Pca2₁ HfO2 with an uncompensated oxygen-vacancy concentration of 1.56% of the O sublattice, (111) film at +2% biaxial strain, Hf32O63 cell, uniform polarization reversal through the tetragonal structure
functional: PBEsol
remark: not checked against measurements
switching barrier: 61.8 meV per formula unit
energy of the reversed state relative to the start, with the dopants left in place: 2.0 meV per formula unit
spontaneous polarization (half the charge switched along c): 50.0 μC/cm²

wurtzite GaN with 50% Sc on the cation sublattice, the Sc atoms occupying only every other basal plane, lowest unconstrained ferroelectric switching pathway identified for 48 f.u., Ga24Sc24N48 supercell, zero external stress
functional: r2SCAN
remark: not checked against measurements
switching barrier: 66.0 meV per formula unit